Computed values

| crystal | space group | case | functional | remark | result |
|---|---|---|---|---|---|
| w-AlN | - | complex formed by Ga at the Al position and B at the Al position, charge 0, Cs symmetry, local vibrational mode: the only one, mainly a stretch of N-B, in a phonon gap | HSE06 at r2SCAN's lattice | its lab check passed, but had no case like this | harmonic wavenumber 612 cm-1 |
| monoclinic As2Se3 | P21/c | interstitial Mn | r2SCAN+rVV10 | - | distance from the Mn atom to its nearest neighbour, Se (charge +2) 2.63 Å; distance from the Mn atom to its nearest neighbour, Se (charge -1) 2.42 Å; distance from the Mn atom to its nearest neighbour, Se (charge -2) 2.42 Å |
| N replacing O near the interface of an amorphous HfO2 layer on amorphous InGa3Zn2O8 | - | within non-crystalline InGa3Zn2O8, 0.6 Å from interface no. 1 | r2SCAN | one site in one model; the glass itself may hold the carrier; includes a wider rearrangement of the stack; an unsure charge correction; the same calculation in HSE06 missed its lab check | transition level above valence band of amorphous InGa3Zn2O8 (+5/+3) 1.01 eV |
| extra Sb atom in amorphous sp²-bonded BN | - | charge state +2, EF at midgap, averaged over the lowest-energy site of each cell | PBEsol on r2SCAN geometries | not checked against measurements; the glass is a bond-switching model; the glass settled further in some cells | solution energy (against bulk Sb) 2.44 eV; solution energy (against a free Sb atom) -0.66 eV |
| the reaction Si2Cl6* → 2 SiCl3* on Ni/Si-terminated NiSi(111) precovered with 1.9 Me-amd per nm² | - | 1.54 nm² cell, Me-amd: N,N'-dimethylacetamidinate | r2SCAN+rVV10//rev-vdW-DF2 | the same calculation in rev-vdW-DF2 missed its lab check on clean surfaces' barriers; the search may have missed a lower arrangement of the layer; only an estimate, as no saddle converged | activation barrier from the adsorbed reactant 0.85 eV; energy of the transition state relative to the gas-phase reactant 0.13 eV |
| elementary step Ir(CH2CHCH2)2* + * → Ir(CH2CHCH2)(CH2CHCH)* + H* on Ir(100) | - | - | rev-vdW-DF2 | - | C-H distance in the transition state (breaking bond) 1.52 Å; magnitude of the transition state's imaginary frequency (rigid slab) 757 cm-1; net Bader charge on the adsorbate in the transition state -0.15 e; zero-point correction to the forward barrier -0.12 eV |
| substitutional B on the Cu site in amorphous Cu50Ta50 | - | arithmetic mean over sites | RPBE on r2SCAN geometries | the same calculation in r2SCAN missed its lab check; a learned potential made the glass; only 1 site gave a value; sites were chosen for an easy hop of the host's atom | activation energy of the vacancy hop relative to Cu's own (barrier difference less binding) -0.20 eV |
| 4H-SiC | - | Ta interstitial, 4H polytype, charge state +2, S = 1/2, approximately Cs symmetry | PBEsol on HSE06 geometries | - | net spin on all the C atoms 0.42 electrons; net spin on all the Si atoms 0.27 electrons; net spin on all the Ta atoms 0.32 electrons |
| rutile GeO2 | P42/mnm | Ir on Ge's site, charge +1, spin 1, about D2h symmetry, nucleus: Ge with 6 O at 1.85 to 1.92 Å, 2.94 Å from the atom with the most spin, mean of 2 alike | HSE06 | the isotropic part lacks core polarization | isotropic ⁷³Ge hyperfine coupling a 3.33 MHz; axial ⁷³Ge hyperfine coupling b (A∥ = a + 2b) 0.06 MHz |
| Q³ α-cristobalite SiO2(101) surface (4.9 SiOH nm⁻²) | - | band of the bend of OH bonded to Sn (mixed with the Si-O stretch of OH bonded to Si; motion of the slab's own bonds; the higher in wavenumber of 2 such; one mode per cell) at the reacting site before the step Sn-O-H* + HfCl4 → Sn-O-HfCl3* + HCl (earlier: SnCl4 binds at O-H and loses Cl as HCl, then H2O replaces the grafted group's Cl with OH, releasing HCl (three times)), 1.6 nm² supercell | rev-vdW-DF2 | not checked against measurements | infrared intensity (per cell, field normal to the surface) 31 km/mol |
| hydroxylated monoclinic ZrO2(-111), with 2.3 terminal OH, 2.3 bridging OH and 2.3 H2O per nm² | - | etch step *Zr + *OH + HF(g) + NH3(g) → *Zr-F + H2O(g) + NH3(g) (HF turning OH into H2O, with NH3 as the proton's relay), 1.33 nm² cell | r2SCAN+rVV10 | not checked against measurements; a higher saddle may lie on the way; the saddle covers only a later part of the step | activation barrier (from the start of the path) 0.08 eV; transition-state energy (relative to the separated reactants) -2.14 eV |
| bare Pd(111) | - | Cl atom (in Cl4W; bonded to W, and to Pd of the surface; one of 3 alike) of the adsorbed product of the step WCl5 → WCl4* + Cl*, coverage 0.95 per nm² | r2SCAN on r2SCAN+rVV10 geometries | the product may have lower forms | Bader charge of Cl (ground state) -0.48 e; Bader charge of Cl (with the core hole, counting its charge) 0.00 e; adsorbate's gain of Bader electrons with the core hole (which overstates the charge transfer) 0.72; range of the initial-state Cl 2p3/2 shifts over the like atoms (highest less lowest) 0.07 eV |